Calculated properties

DFT-PBEsol gives orthorhombic ordered Ta0.5Nb0.5VO5 in No. 38 (remark: without LO-TO splitting) a maximum zone-center phonon frequency (no LO-TO splitting) of 981 cm-1. r²SCAN+D3(BJ) gives rhombohedral Sb2Se2Te in No. 160 (+2.4% uniaxial strain along [1-100], other dimensions held) a strain energy of 4.296 meV/atom and a uniaxial stress (tension positive) of 1.935 GPa. MS-PBEl gives rhombohedral F6FeHf in No. 166 (remark: doubtful: the run may have ended in a false, metastable or unconverged electronic or spin state) an average DOS within approximately ±0.2 eV of the Fermi level of 0.664 states/eV per atom and an electron spin polarization in an energy window around EF of -100 %. PBEsol+DMFT predicts that SnMoS2Te2 in P-6m2 has a largest persistent d-electron local moment in the paramagnet of 0.088 Bohr magnetons, a max. instantaneous d moment of 1.789 Bohr magnetons and a mass enhancement m*/m of 1.074. HSEsol predicts that tetragonal Ag2ScSr in No. 123 has an average band velocity magnitude at EF of 4.914 10⁵ m/s. PET-OMAD-S (machine-learned potential) predicts that triclinic BrCl3CsOP in No. 1 has an atomic volume of 29.0 Å³/atom. vdW-DF2 gives orthorhombic AuCu2Hf3In3Pd3 in No. 44 an average DOS within approximately ±0.4 eV of the Fermi level of 0.467 states/eV per atom. PET-MAD-S 1.6 (machine-learned potential) gives rhombohedral Ga2MgPt2Zn2 in No. 166 a polycrystalline shear modulus in the Voigt-Reuss-Hill approximation of 34.47 GPa, a Hill Young's modulus EH of 93.28 GPa, a single-crystal elastic constant C11 of 203.4 GPa, a single-crystal elastic constant C12 of 112.2 GPa, a single-crystal elastic constant C13 of 50.76 GPa and a single-crystal elastic constant C33 of 150.3 GPa. DFT-PBEsol predicts that ScIrSn in F-43m has an atomic volume of 20.9 Å³/atom. optB88-vdW gives hexagonal AsN2STi4 in No. 187 an atomic volume of 12.6 Å³/atom. rVV10 predicts that triclinic Br2NbTe2 in No. 2 (+4.5% biaxial strain in the (001) plane, other dimensions held) (remark: without LO-TO splitting) has a maximum zone-center phonon frequency (no LO-TO splitting) of 239 cm-1. PET-MAD-S 1.6 (machine-learned potential) gives AgAl7 in Cmmm a bulk modulus of 91 GPa.